Relaxed structures from a DFT study of Ti substituting for Al at the Σ5 (210)[001] symmetric tilt grain boundary in CsCl-type RuAl

They can include metastable forms and reference structures, such as a clean host or a free molecule. Learned potentials proposed many of the starting structures, and made any amorphous part.

A periodic cell (Al101Ru102Ti), relaxed in r2SCAN with the first 36 atoms held:
204
Lattice="8.9491 0 0 0 13.3405 0 0 0 23.1187" pbc="T T T"
Al 1.492 8.792 0.239
Al 4.475 8.792 0.239
Al 7.458 8.792 0.239
Ru 0 10.866 0.193
Ru 2.983 10.866 0.193
Ru 5.966 10.866 0.193
Al 1.492 2.019 0.323
Al 4.475 2.019 0.323
Al 7.458 2.019 0.323
Ru 0 4.009 0.529
Ru 2.983 4.009 0.529
Ru 5.966 4.009 0.529
Al 1.492 5.805 1.626
Al 4.475 5.805 1.626
Al 7.458 5.805 1.626
Al 1.492 12.457 1.63
Al 4.475 12.457 1.63
Al 7.458 12.457 1.63
Ru 0 7.885 1.984
Ru 2.983 7.885 1.984
Ru 5.966 7.885 1.984
Al 1.492 3.628 21.249
Al 4.475 3.628 21.249
Al 7.458 3.628 21.249
Ru 0 8.159 21.508
Ru 2.983 8.159 21.508
Ru 5.966 8.159 21.508
Ru 0 1.497 21.608
Ru 2.983 1.497 21.608
Ru 5.966 1.497 21.608
Al 1.492 12.789 22.153
Al 4.475 12.789 22.153
Al 7.458 12.789 22.153
Ru 1.492 6.187 22.344
Ru 4.475 6.187 22.344
Ru 7.458 6.187 22.344
Ru 0 1.168 2.053
Ru 2.983 1.168 2.053
Ru 5.966 1.168 2.053
Al 1.492 3.219 2.713
Al 4.476 3.219 2.715
Al 7.457 3.22 2.715
Al 1.492 9.86 2.741
Al 4.474 9.859 2.74
Al 7.459 9.859 2.74
Ru 0.001 5.168 3.464
Ru 2.983 5.167 3.465
Ru 5.966 5.169 3.465
Ru 0 11.799 3.459
Ru 2.983 11.799 3.46
Ru 5.966 11.799 3.454
Al 1.492 0.491 4.097
Al 4.475 0.493 4.098
Al 7.458 0.492 4.098
Al 1.492 7.204 4.057
Al 4.472 7.203 4.059
Al 7.46 7.203 4.059
Ru 0.001 2.491 4.705
Ru 2.983 2.491 4.705
Ru 5.966 2.491 4.706
Ru 0.002 9.171 4.729
Ru 2.983 9.171 4.729
Ru 5.966 9.166 4.722
Al 1.492 4.46 5.45
Al 4.474 4.46 5.449
Al 7.459 4.46 5.449
Al 1.492 11.116 5.51
Al 4.492 11.12 5.5
Al 7.441 11.12 5.499
Ru 0.004 6.51 6.055
Ru 2.979 6.511 6.055
Ru 5.966 6.505 6.051
Ru 0.002 13.131 6.083
Ru 2.982 13.131 6.083
Ru 5.966 13.139 6.08
Al 1.492 1.817 6.699
Al 4.472 1.816 6.699
Al 7.461 1.816 6.7
Al 1.491 8.506 6.717
Al 4.478 8.492 6.701
Al 7.454 8.492 6.7
Ru 0.001 3.793 7.438
Ru 2.982 3.792 7.437
Ru 5.966 3.789 7.435
Ru 3.005 10.417 7.523
Ru 8.927 10.417 7.523
Ru 5.966 10.398 7.561
Al 1.492 5.812 7.966
Al 4.483 5.805 7.963
Al 7.45 5.806 7.963
Al 4.476 12.488 8.042
Al 7.457 12.489 8.041
Al 1.492 12.463 8.054
Ru 0.002 1.163 8.729
Ru 2.982 1.163 8.729
Ru 5.966 1.17 8.727
Ru 2.998 7.768 8.799
Ru 5.966 7.79 8.811
Ru 8.935 7.767 8.798
Al 1.492 3.082 9.462
Al 4.474 3.086 9.461
Al 7.459 3.086 9.461
Ti 1.492 9.712 9.547
Al 4.461 9.715 9.694
Al 7.472 9.715 9.694
Ru 0.004 5.178 9.949
Ru 2.981 5.179 9.95
Ru 5.967 5.181 9.952
Ru 5.967 11.84 10.046
Ru 2.993 11.857 10.07
Ru 8.94 11.857 10.069
Al 1.492 0.556 10.601
Al 4.486 0.564 10.6
Al 7.447 0.564 10.6
Ru 1.49 7.161 10.789
Ru 4.465 7.155 10.787
Ru 7.467 7.155 10.786
Ru -0.001 2.473 11.762
Ru 2.983 2.474 11.762
Ru 5.966 2.481 11.763
Al 1.492 4.547 11.801
Al 4.473 4.553 11.801
Al 7.46 4.552 11.801
Al 1.491 11.311 11.888
Al 4.489 11.326 11.895
Al 7.444 11.326 11.895
Ru 2.995 9.341 12.101
Ru 5.966 9.325 12.094
Ru 8.937 9.341 12.102
Al 1.491 0.876 13.195
Al 4.476 0.877 13.195
Al 7.456 0.877 13.195
Al 1.492 7.542 13.187
Al 4.471 7.53 13.191
Al 7.462 7.529 13.191
Ru 0.002 5.454 13.547
Ru 2.982 5.454 13.547
Ru 5.966 5.453 13.548
Ru 2.985 12.171 13.616
Ru 5.966 12.168 13.633
Ru 8.947 12.171 13.616
Al 1.492 3.474 14.296
Al 4.474 3.475 14.294
Al 7.459 3.475 14.294
Al 1.492 10.119 14.28
Al 4.47 10.118 14.282
Al 7.463 10.118 14.282
Ru 0 1.539 15.028
Ru 2.983 1.54 15.028
Ru 5.966 1.54 15.028
Ru 0.001 8.169 15.033
Ru 2.983 8.169 15.033
Ru 5.966 8.172 15.027
Al 1.492 6.135 15.62
Al 4.476 6.136 15.62
Al 7.457 6.136 15.62
Al 1.492 12.842 15.658
Al 4.471 12.844 15.663
Al 7.461 12.844 15.663
Ru 0 4.168 16.283
Ru 2.984 4.168 16.283
Ru 5.967 4.167 16.283
Ru 0.001 10.846 16.272
Ru 2.983 10.846 16.272
Ru 5.966 10.847 16.271
Al 1.492 8.877 17.015
Al 4.476 8.877 17.013
Al 7.457 8.877 17.013
Al 1.492 2.229 17.084
Al 4.474 2.228 17.085
Al 7.458 2.228 17.085
Ru 0.001 0.205 17.642
Ru 2.982 0.205 17.641
Ru 5.966 0.205 17.641
Ru 0 6.83 17.616
Ru 2.984 6.83 17.616
Ru 5.967 6.83 17.615
Al 1.492 4.841 18.263
Al 4.475 4.841 18.263
Al 7.458 4.841 18.263
Al 1.492 11.52 18.263
Al 4.475 11.52 18.262
Al 7.458 11.52 18.262
Ru 0 9.543 19.002
Ru 2.984 9.543 19.002
Ru 5.966 9.543 19.002
Ru 0.001 2.94 19.114
Ru 2.984 2.94 19.114
Ru 5.967 2.94 19.114
Al 1.492 7.517 19.528
Al 4.475 7.517 19.528
Al 7.458 7.517 19.528
Al 1.492 0.858 19.6
Al 4.475 0.857 19.599
Al 7.458 0.857 19.599
Ru 0 12.172 20.287
Ru 2.984 12.172 20.287
Ru 5.966 12.172 20.287
Ru 0 5.552 20.364
Ru 2.983 5.552 20.364
Ru 5.966 5.552 20.364
Al 1.492 10.257 21.023
Al 4.475 10.256 21.023
Al 7.458 10.256 21.023

A periodic cell (Al101Ru102Ti), relaxed in r2SCAN with the first 36 atoms held:
204
Lattice="8.9491 0 0 0 13.3405 0 0 0 23.1187" pbc="T T T"
Al 1.492 8.792 0.239
Al 4.475 8.792 0.239
Al 7.458 8.792 0.239
Ru 0 10.866 0.193
Ru 2.983 10.866 0.193
Ru 5.966 10.866 0.193
Al 1.492 2.019 0.323
Al 4.475 2.019 0.323
Al 7.458 2.019 0.323
Ru 0 4.009 0.529
Ru 2.983 4.009 0.529
Ru 5.966 4.009 0.529
Al 1.492 5.805 1.626
Al 4.475 5.805 1.626
Al 7.458 5.805 1.626
Al 1.492 12.457 1.63
Al 4.475 12.457 1.63
Al 7.458 12.457 1.63
Ru 0 7.885 1.984
Ru 2.983 7.885 1.984
Ru 5.966 7.885 1.984
Al 1.492 3.628 21.249
Al 4.475 3.628 21.249
Al 7.458 3.628 21.249
Ru 0 8.159 21.508
Ru 2.983 8.159 21.508
Ru 5.966 8.159 21.508
Ru 0 1.497 21.608
Ru 2.983 1.497 21.608
Ru 5.966 1.497 21.608
Al 1.492 12.789 22.153
Al 4.475 12.789 22.153
Al 7.458 12.789 22.153
Ru 1.492 6.187 22.344
Ru 4.475 6.187 22.344
Ru 7.458 6.187 22.344
Ru 0 1.168 2.052
Ru 2.983 1.167 2.052
Ru 5.966 1.168 2.052
Al 1.492 3.219 2.717
Al 4.473 3.218 2.715
Al 7.46 3.218 2.715
Al 1.492 9.864 2.732
Al 4.474 9.864 2.735
Al 7.458 9.864 2.735
Ru 0 5.17 3.463
Ru 2.984 5.17 3.463
Ru 5.966 5.17 3.456
Ru 0.001 11.8 3.462
Ru 2.983 11.8 3.462
Ru 5.966 11.801 3.462
Al 1.492 0.495 4.097
Al 4.473 0.494 4.098
Al 7.46 0.494 4.098
Al 1.492 7.201 4.06
Al 4.475 7.203 4.061
Al 7.457 7.203 4.061
Ru 0 2.492 4.711
Ru 2.984 2.492 4.711
Ru 5.966 2.488 4.705
Ru 0.003 9.173 4.718
Ru 2.981 9.173 4.718
Ru 5.967 9.174 4.718
Al 1.492 4.464 5.439
Al 4.491 4.468 5.431
Al 7.442 4.468 5.431
Al 1.492 11.116 5.52
Al 4.474 11.113 5.517
Al 7.46 11.113 5.517
Ru 0.002 6.503 6.055
Ru 2.981 6.503 6.055
Ru 5.966 6.511 6.054
Ru 0.001 13.139 6.086
Ru 2.983 13.139 6.087
Ru 5.966 13.133 6.081
Al 1.492 1.823 6.698
Al 4.483 1.816 6.699
Al 7.45 1.816 6.699
Al 1.491 8.496 6.698
Al 4.468 8.495 6.688
Al 7.464 8.495 6.688
Ru 3 3.801 7.417
Ru 5.966 3.798 7.445
Ru 8.932 3.801 7.417
Ru -0.001 10.4 7.546
Ru 2.984 10.4 7.546
Ru 5.966 10.39 7.545
Al 1.492 5.812 7.976
Al 4.475 5.827 7.968
Al 7.458 5.827 7.968
Al 1.492 12.467 8.041
Al 4.488 12.464 8.04
Al 7.445 12.464 8.039
Ru 2.989 1.151 8.729
Ru 5.966 1.177 8.736
Ru 8.944 1.15 8.73
Ru -0.001 7.796 8.803
Ru 2.984 7.796 8.802
Ru 5.966 7.797 8.783
Ti 1.492 3.087 9.371
Al 4.466 3.096 9.471
Al 7.467 3.096 9.471
Al 1.492 9.729 9.674
Al 4.475 9.727 9.675
Al 7.457 9.726 9.675
Ru 2.995 5.216 9.962
Ru 5.967 5.194 9.951
Ru 8.939 5.215 9.962
Ru 2.986 11.848 10.057
Ru 5.967 11.845 10.058
Ru 8.947 11.847 10.056
Al 1.492 0.538 10.618
Al 4.483 0.555 10.609
Al 7.45 0.555 10.609
Ru 1.491 7.184 10.785
Ru 4.507 7.19 10.782
Ru 7.424 7.189 10.782
Ru 2.987 2.48 11.775
Ru 5.966 2.481 11.773
Ru 8.945 2.481 11.775
Al 1.492 4.557 11.801
Al 4.478 4.557 11.804
Al 7.455 4.557 11.804
Al 1.491 11.312 11.887
Al 4.475 11.318 11.889
Al 7.457 11.318 11.889
Ru 2.987 9.324 12.098
Ru 5.966 9.323 12.103
Ru 8.945 9.325 12.098
Al 1.491 0.882 13.202
Al 4.476 0.874 13.201
Al 7.455 0.874 13.201
Al 1.492 7.529 13.193
Al 4.473 7.528 13.196
Al 7.46 7.528 13.195
Ru 0 5.452 13.553
Ru 2.983 5.452 13.553
Ru 5.966 5.458 13.551
Ru 0.002 12.169 13.615
Ru 2.981 12.169 13.615
Ru 5.966 12.166 13.617
Al 1.492 3.47 14.29
Al 4.475 3.473 14.293
Al 7.458 3.473 14.293
Al 1.492 10.118 14.28
Al 4.473 10.12 14.283
Al 7.459 10.12 14.283
Ru 2.984 1.538 15.032
Ru 5.966 1.539 15.031
Ru 8.948 1.538 15.032
Ru 0.001 8.171 15.031
Ru 2.983 8.171 15.031
Ru 5.966 8.172 15.031
Al 1.492 6.135 15.623
Al 4.474 6.135 15.624
Al 7.459 6.135 15.624
Al 1.491 12.842 15.66
Al 4.475 12.841 15.66
Al 7.458 12.841 15.66
Ru 0.001 4.165 16.283
Ru 2.983 4.165 16.283
Ru 5.967 4.167 16.282
Ru 0 10.847 16.271
Ru 2.983 10.848 16.271
Ru 5.966 10.847 16.272
Al 1.492 8.878 17.014
Al 4.475 8.878 17.014
Al 7.458 8.878 17.014
Al 1.492 2.227 17.087
Al 4.475 2.228 17.087
Al 7.457 2.228 17.087
Ru 0 0.203 17.642
Ru 2.983 0.203 17.642
Ru 5.966 0.203 17.642
Ru 0.001 6.831 17.615
Ru 2.983 6.83 17.615
Ru 5.967 6.83 17.615
Al 1.492 4.841 18.263
Al 4.475 4.841 18.262
Al 7.459 4.841 18.262
Al 1.492 11.519 18.263
Al 4.475 11.519 18.263
Al 7.458 11.519 18.263
Ru 0 9.542 19.001
Ru 2.984 9.542 19.001
Ru 5.967 9.542 19.002
Ru 0.001 2.939 19.115
Ru 2.984 2.94 19.115
Ru 5.967 2.94 19.115
Al 1.492 7.517 19.528
Al 4.475 7.517 19.528
Al 7.458 7.517 19.528
Al 1.492 0.857 19.599
Al 4.475 0.857 19.599
Al 7.458 0.857 19.599
Ru 0 12.172 20.287
Ru 2.983 12.172 20.287
Ru 5.966 12.171 20.287
Ru 0 5.552 20.364
Ru 2.983 5.551 20.364
Ru 5.966 5.552 20.364
Al 1.492 10.256 21.023
Al 4.474 10.256 21.023
Al 7.458 10.256 21.023

A periodic cell (Al101Ru102Ti), relaxed in r2SCAN with the first 36 atoms held:
204
Lattice="8.9491 0 0 0 13.3405 0 0 0 23.1187" pbc="T T T"
Al 1.492 8.792 0.239
Al 4.475 8.792 0.239
Al 7.458 8.792 0.239
Ru 0 10.866 0.193
Ru 2.983 10.866 0.193
Ru 5.966 10.866 0.193
Al 1.492 2.019 0.323
Al 4.475 2.019 0.323
Al 7.458 2.019 0.323
Ru 0 4.009 0.529
Ru 2.983 4.009 0.529
Ru 5.966 4.009 0.529
Al 1.492 5.805 1.626
Al 4.475 5.805 1.626
Al 7.458 5.805 1.626
Al 1.492 12.457 1.63
Al 4.475 12.457 1.63
Al 7.458 12.457 1.63
Ru 0 7.885 1.984
Ru 2.983 7.885 1.984
Ru 5.966 7.885 1.984
Al 1.492 3.628 21.249
Al 4.475 3.628 21.249
Al 7.458 3.628 21.249
Ru 0 8.159 21.508
Ru 2.983 8.159 21.508
Ru 5.966 8.159 21.508
Ru 0 1.497 21.608
Ru 2.983 1.497 21.608
Ru 5.966 1.497 21.608
Al 1.492 12.789 22.153
Al 4.475 12.789 22.153
Al 7.458 12.789 22.153
Ru 1.492 6.187 22.344
Ru 4.475 6.187 22.344
Ru 7.458 6.187 22.344
Ru 5.966 1.169 2.046
Ru 0 1.168 2.051
Ru 2.984 1.169 2.051
Al 1.492 3.217 2.716
Al 4.475 3.219 2.715
Al 7.458 3.219 2.715
Al 1.492 9.86 2.74
Al 4.475 9.862 2.738
Al 7.458 9.862 2.738
Ru 0.001 5.166 3.466
Ru 2.983 5.166 3.466
Ru 5.966 5.166 3.465
Ru 0 11.801 3.464
Ru 2.984 11.801 3.464
Ru 5.966 11.8 3.458
Al 1.492 0.498 4.085
Al 4.487 0.5 4.084
Al 7.446 0.5 4.084
Al 1.492 7.203 4.059
Al 4.475 7.199 4.057
Al 7.458 7.199 4.057
Ru 0.001 2.487 4.71
Ru 2.983 2.487 4.71
Ru 5.966 2.493 4.708
Ru 2.988 9.169 4.724
Ru 5.967 9.165 4.719
Ru 8.945 9.168 4.724
Al 1.492 4.462 5.451
Al 4.473 4.458 5.452
Al 7.46 4.458 5.452
Al 1.492 11.101 5.499
Al 4.488 11.11 5.51
Al 7.445 11.109 5.51
Ru 2.984 6.507 6.052
Ru 5.966 6.499 6.051
Ru 8.948 6.507 6.052
Ru 2.991 13.135 6.064
Ru 5.967 13.136 6.086
Ru 8.942 13.135 6.064
Al 1.492 1.819 6.705
Al 4.479 1.825 6.703
Al 7.454 1.825 6.702
Al 1.492 8.49 6.695
Al 4.488 8.481 6.698
Al 7.445 8.482 6.698
Ru 0 3.798 7.442
Ru 2.983 3.798 7.441
Ru 5.966 3.801 7.442
Ru 2.998 10.391 7.53
Ru 8.935 10.392 7.53
Ru 5.966 10.406 7.554
Al 1.492 5.826 7.967
Al 4.475 5.827 7.97
Al 7.458 5.827 7.97
Ti 1.492 12.459 8.032
Al 4.466 12.486 8.047
Al 7.468 12.486 8.048
Ru 2.991 1.182 8.734
Ru 5.966 1.168 8.731
Ru 8.942 1.182 8.734
Ru 0.005 7.799 8.808
Ru 2.978 7.799 8.808
Ru 5.966 7.795 8.816
Al 1.492 3.091 9.466
Al 4.487 3.098 9.467
Al 7.446 3.098 9.468
Al 1.491 9.745 9.664
Al 4.474 9.718 9.691
Al 7.459 9.718 9.691
Ru 0.003 5.185 9.949
Ru 2.982 5.186 9.948
Ru 5.967 5.194 9.956
Ru 5.966 11.84 10.049
Ru 2.998 11.845 10.084
Ru 8.935 11.845 10.085
Al 1.492 0.556 10.6
Al 4.483 0.558 10.603
Al 7.45 0.558 10.603
Ru 1.491 7.161 10.79
Ru 4.462 7.16 10.79
Ru 7.47 7.16 10.789
Ru 2.984 2.478 11.758
Ru 5.966 2.488 11.77
Ru 8.948 2.478 11.758
Al 1.492 4.553 11.802
Al 4.471 4.558 11.801
Al 7.462 4.557 11.801
Al 1.492 11.322 11.899
Al 4.493 11.323 11.903
Al 7.439 11.323 11.903
Ru 2.986 9.332 12.083
Ru 5.966 9.326 12.096
Ru 8.946 9.332 12.084
Al 1.491 0.879 13.194
Al 4.476 0.88 13.196
Al 7.455 0.88 13.196
Al 1.492 7.539 13.191
Al 4.475 7.534 13.193
Al 7.457 7.534 13.193
Ru 0.001 5.459 13.549
Ru 2.982 5.459 13.549
Ru 5.966 5.456 13.547
Ru 2.987 12.172 13.619
Ru 5.966 12.169 13.639
Ru 8.945 12.172 13.618
Al 1.492 3.477 14.295
Al 4.475 3.477 14.293
Al 7.458 3.477 14.293
Al 1.492 10.122 14.281
Al 4.472 10.118 14.284
Al 7.461 10.118 14.284
Ru 0 1.541 15.027
Ru 2.982 1.541 15.027
Ru 5.966 1.542 15.029
Ru 0.001 8.174 15.03
Ru 2.983 8.174 15.03
Ru 5.966 8.173 15.031
Al 1.492 6.138 15.622
Al 4.476 6.137 15.621
Al 7.457 6.137 15.621
Al 1.491 12.845 15.659
Al 4.472 12.848 15.667
Al 7.46 12.848 15.666
Ru 0 4.169 16.282
Ru 2.984 4.169 16.283
Ru 5.967 4.168 16.282
Ru 0.001 10.849 16.272
Ru 2.983 10.849 16.272
Ru 5.966 10.848 16.274
Al 1.492 8.879 17.015
Al 4.475 8.879 17.015
Al 7.458 8.879 17.015
Al 1.492 2.229 17.084
Al 4.474 2.229 17.085
Al 7.458 2.229 17.085
Ru 0.001 0.206 17.643
Ru 2.982 0.206 17.643
Ru 5.966 0.206 17.644
Ru 0 6.832 17.614
Ru 2.984 6.832 17.614
Ru 5.967 6.832 17.615
Al 1.492 4.843 18.262
Al 4.475 4.843 18.263
Al 7.458 4.843 18.263
Al 1.492 11.521 18.263
Al 4.474 11.521 18.263
Al 7.458 11.521 18.263
Ru 0.001 9.543 19.002
Ru 2.983 9.543 19.002
Ru 5.967 9.543 19.002
Ru 0.001 2.941 19.114
Ru 2.983 2.941 19.114
Ru 5.967 2.941 19.114
Al 1.492 7.517 19.527
Al 4.475 7.517 19.528
Al 7.458 7.517 19.528
Al 1.492 0.859 19.6
Al 4.474 0.859 19.6
Al 7.458 0.859 19.6
Ru 0 12.172 20.287
Ru 2.983 12.172 20.287
Ru 5.966 12.172 20.287
Ru 0 5.552 20.364
Ru 2.983 5.552 20.364
Ru 5.966 5.552 20.364
Al 1.492 10.257 21.024
Al 4.475 10.257 21.024
Al 7.458 10.257 21.024

A periodic cell (Al101Ru102Ti), relaxed in r2SCAN with the first 36 atoms held:
204
Lattice="8.9491 0 0 0 13.3405 0 0 0 23.1187" pbc="T T T"
Al 1.492 8.792 0.239
Al 4.475 8.792 0.239
Al 7.458 8.792 0.239
Ru 0 10.866 0.193
Ru 2.983 10.866 0.193
Ru 5.966 10.866 0.193
Al 1.492 2.019 0.323
Al 4.475 2.019 0.323
Al 7.458 2.019 0.323
Ru 0 4.009 0.529
Ru 2.983 4.009 0.529
Ru 5.966 4.009 0.529
Al 1.492 5.805 1.626
Al 4.475 5.805 1.626
Al 7.458 5.805 1.626
Al 1.492 12.457 1.63
Al 4.475 12.457 1.63
Al 7.458 12.457 1.63
Ru 0 7.885 1.984
Ru 2.983 7.885 1.984
Ru 5.966 7.885 1.984
Al 1.492 3.628 21.249
Al 4.475 3.628 21.249
Al 7.458 3.628 21.249
Ru 0 8.159 21.508
Ru 2.983 8.159 21.508
Ru 5.966 8.159 21.508
Ru 0 1.497 21.608
Ru 2.983 1.497 21.608
Ru 5.966 1.497 21.608
Al 1.492 12.789 22.153
Al 4.475 12.789 22.153
Al 7.458 12.789 22.153
Ru 1.492 6.187 22.344
Ru 4.475 6.187 22.344
Ru 7.458 6.187 22.344
Ru 0 1.167 2.052
Ru 2.983 1.167 2.052
Ru 5.966 1.167 2.051
Al 1.492 3.218 2.716
Al 4.474 3.22 2.716
Al 7.459 3.22 2.715
Al 1.492 9.859 2.742
Al 4.473 9.86 2.74
Al 7.459 9.86 2.74
Ru 2.985 5.172 3.468
Ru 5.966 5.168 3.461
Ru 8.948 5.172 3.468
Ru 0.001 11.796 3.462
Ru 2.983 11.796 3.462
Ru 5.966 11.796 3.462
Al 1.492 7.208 4.046
Al 4.488 7.209 4.047
Al 7.444 7.209 4.047
Al 1.492 0.493 4.096
Al 4.475 0.488 4.094
Al 7.458 0.488 4.094
Ru 2.988 2.487 4.709
Ru 5.967 2.483 4.703
Ru 8.945 2.487 4.709
Ru 0.002 9.165 4.73
Ru 2.982 9.165 4.731
Ru 5.966 9.172 4.727
Al 1.492 4.44 5.425
Al 4.488 4.455 5.442
Al 7.445 4.455 5.442
Al 1.492 11.111 5.523
Al 4.473 11.107 5.521
Al 7.46 11.107 5.521
Ru 2.989 6.506 6.039
Ru 8.943 6.506 6.039
Ru 5.966 6.508 6.061
Ru 0 13.13 6.078
Ru 2.984 13.13 6.078
Ru 5.967 13.122 6.076
Al 1.492 1.805 6.696
Al 4.489 1.8 6.696
Al 7.444 1.8 6.697
Al 1.492 8.5 6.714
Al 4.479 8.501 6.708
Al 7.453 8.501 6.707
Ru 2.994 3.782 7.425
Ru 5.966 3.798 7.443
Ru 8.939 3.782 7.424
Ru 2.984 10.401 7.555
Ru 5.966 10.402 7.557
Ru 8.948 10.401 7.556
Ti 1.492 5.787 7.928
Al 4.473 5.821 7.975
Al 7.46 5.821 7.975
Al 1.492 12.484 8.041
Al 4.474 12.485 8.041
Al 7.459 12.485 8.042
Ru 0.003 1.172 8.727
Ru 2.981 1.172 8.727
Ru 5.967 1.167 8.731
Ru 2.986 7.793 8.815
Ru 5.966 7.789 8.81
Ru 8.945 7.793 8.815
Al 1.492 3.096 9.459
Al 4.476 3.081 9.469
Al 7.457 3.081 9.468
Al 1.492 9.721 9.685
Al 4.478 9.718 9.689
Al 7.454 9.718 9.69
Ru 2.997 5.174 9.972
Ru 5.967 5.178 9.954
Ru 8.937 5.174 9.971
Ru 0.001 11.842 10.053
Ru 2.983 11.842 10.053
Ru 5.966 11.844 10.054
Al 4.472 0.549 10.595
Al 7.461 0.549 10.595
Al 1.492 0.552 10.596
Ru 1.49 7.154 10.795
Ru 4.498 7.156 10.798
Ru 7.434 7.156 10.798
Ru 2.984 2.47 11.757
Ru 5.966 2.466 11.751
Ru 8.948 2.471 11.757
Al 1.492 4.541 11.81
Al 4.482 4.541 11.812
Al 7.451 4.54 11.812
Al 1.492 11.321 11.887
Al 4.475 11.325 11.888
Al 7.458 11.326 11.888
Ru 2.984 9.328 12.086
Ru 5.966 9.336 12.097
Ru 8.947 9.328 12.086
Al 1.491 0.88 13.193
Al 4.475 0.88 13.193
Al 7.457 0.88 13.193
Al 1.492 7.537 13.195
Al 4.476 7.538 13.196
Al 7.457 7.538 13.196
Ru -0.001 5.457 13.548
Ru 2.984 5.457 13.548
Ru 5.966 5.459 13.553
Ru 0.001 12.171 13.616
Ru 2.982 12.171 13.616
Ru 5.966 12.172 13.618
Al 1.492 3.478 14.303
Al 4.473 3.478 14.306
Al 7.46 3.478 14.305
Al 1.492 10.122 14.278
Al 4.475 10.123 14.278
Al 7.458 10.123 14.278
Ru -0.001 1.54 15.027
Ru 2.983 1.54 15.027
Ru 5.966 1.541 15.028
Ru 0 8.176 15.031
Ru 2.983 8.176 15.031
Ru 5.966 8.177 15.034
Al 1.492 6.138 15.621
Al 4.474 6.139 15.623
Al 7.458 6.139 15.623
Al 1.492 12.845 15.659
Al 4.474 12.845 15.659
Al 7.458 12.845 15.659
Ru 0.001 4.171 16.287
Ru 2.983 4.171 16.287
Ru 5.967 4.17 16.287
Ru 0 10.85 16.27
Ru 2.983 10.85 16.27
Ru 5.966 10.849 16.271
Al 1.492 8.881 17.015
Al 4.474 8.881 17.016
Al 7.459 8.881 17.016
Al 1.492 2.229 17.084
Al 4.474 2.23 17.085
Al 7.458 2.23 17.085
Ru 0 0.206 17.641
Ru 2.983 0.206 17.641
Ru 5.966 0.206 17.64
Ru 0.001 6.833 17.615
Ru 2.983 6.833 17.615
Ru 5.967 6.833 17.615
Al 1.492 4.844 18.265
Al 4.475 4.844 18.265
Al 7.459 4.843 18.265
Al 1.492 11.522 18.262
Al 4.475 11.522 18.262
Al 7.458 11.522 18.262
Ru 0.001 9.544 19.002
Ru 2.983 9.544 19.002
Ru 5.967 9.544 19.002
Ru 0.001 2.941 19.114
Ru 2.983 2.941 19.114
Ru 5.967 2.941 19.114
Al 1.492 7.518 19.528
Al 4.475 7.518 19.528
Al 7.458 7.518 19.528
Al 1.492 0.858 19.599
Al 4.475 0.858 19.599
Al 7.458 0.858 19.599
Ru 0.001 12.173 20.286
Ru 2.983 12.173 20.287
Ru 5.967 12.173 20.286
Ru 0 5.553 20.364
Ru 2.983 5.553 20.365
Ru 5.967 5.553 20.364
Al 1.492 10.257 21.024
Al 4.475 10.257 21.024
Al 7.458 10.257 21.024
